Calculated properties

We ran PBE0-D3(BJ)/SMD//B3LYP-D4 on H2SO5-mediated oxidation of the silicon model compound Si(SiH3)3–H at the Si–H bond in aqueous solution (1 mol dm⁻³ preassociated etchant, 3 further water molecules treated explicitly, oxidation in one elementary step) (remark: this method missed its lab check; B3LYP-D4 and ωB97M-V disagree, so the saddle may be misplaced) and found that its ΔG‡(25 °C, largest rise from reactants or any earlier minimum) is 108.4 kJ/mol and its log10(k_Eyring/s⁻¹) per bond at 25 °C with 1 mol/L pre-associated etchant is -6.2. We ran B2GP-PLYP-D3(BJ)//ωB97X-D3(BJ) on gaseous ZnMe (name: methylzinc) (remark: not checked against measurements) and found that its VIE is 7.30 eV, its AIE is 7.23 eV, its vertical electron affinity is 0.69 eV, its adiabatic electron affinity is 0.76 eV and its vertical electron detachment energy of the anion is 0.80 eV. We ran r2SCAN-D4//ωB97X-D3(BJ) on the gas-phase dissociation HfCl2(NEt2) → HfCl(NEt2) + Cl (remark: not checked against measurements; the spin-orbit correction may lower a closed shell slightly too much) and found that its energy required to break the bond at T = 0 K is 5.47 eV. When AlBrCl2* → AlBrCl* + Cl* on Al/Sc-terminated Al3Sc(111) is calculated with optB88-vdW//rev-vdW-DF2 (remark: the same calculation in rev-vdW-DF2 missed its lab check), the energy barrier for the surface reaction from the adsorbed initial state is 0.20 eV and the ETS relative to the gas-phase reactant is -1.80 eV. When the added Ga atom (originally bonded to 6 F) carrying 2 hfac (the surface has 2 F fewer) on GaF3(01-12) + 1 GaF3 unit (2.01 nm² supercell) is calculated with r2SCAN+rVV10, the net Bader charge on the Ga atom is 2.13 e, the total Bader charge of the ligands is -1.30 e, the outward atomic displacement of Ga is 0.97 angstrom, the smallest bond length linking the gallium atom to the surface is 1.93 angstrom and the remaining surface coordination of the Ga atom, ligands excluded is 2. We ran transition-state theory on rev-vdW-DF2//r2SCAN+rVV10 on the etch step (*Si)2SiCl2 + HCl(g) → (*Si)SiCl3 + *SiH (HCl breaking the Si-Si back bond; once the site has reacted with 1 HCl) on H-terminated Si(100)-(2×1), one H per dimer atom (1.18 nm² supercell) (remark: r2SCAN+rVV10 missed its lab check on barriers; a higher saddle may lie on the way; a lower path may exist; other bonds change too) and found that its log10 r (r in s⁻¹ per free site) from the gas phase at 1 Torr, 25 °C is -22.8, its log10 r (r in s⁻¹ per free site) from the gas phase at 1 Torr, 250 °C is -11.7, its log10 r (r in s⁻¹ per free site) from the gas phase at 1 Torr, 600 °C is -5.7, its log10 k (k in s⁻¹) at 25 °C, starting from the adsorbed state is -16.4 and its log10 k (k in s⁻¹) at 250 °C, starting from the adsorbed state is -4.3. We ran binary-encounter-Bethe (BEB) theory on Hartree-Fock orbitals with an ωB97M-V threshold on gaseous Ir(CO)4 (name: tetracarbonyliridium) (remark: not checked against measurements; Hartree-Fock's electronic state may differ from DFT's) and found that its total cross section for ionization by electron impact at 50 eV is 13.0 Å², its total cross section for ionization by electron impact at 70 eV is 14.6 Å², its total cross section for ionization by electron impact at 100 eV is 14.9 Å², its total cross section for ionization by electron impact at 200 eV is 12.8 Å², its total cross section for ionization by electron impact at 500 eV is 7.98 Å² and its total cross section for ionization by electron impact at 1000 eV is 4.97 Å². We ran HSE on wz-AlN with B on 16.7% of all cation sites, ordered into alternate cation layers along c (unstrained single-domain Al40B8N48 supercell) (remark: not checked against measurements) and found that its elastic tensor component C11 is 400 GPa, its elastic tensor component C12 is 137 GPa, its elastic tensor component C13 is 118 GPa, its elastic tensor component C33 is 410 GPa and its elastic tensor component C44 is 129 GPa.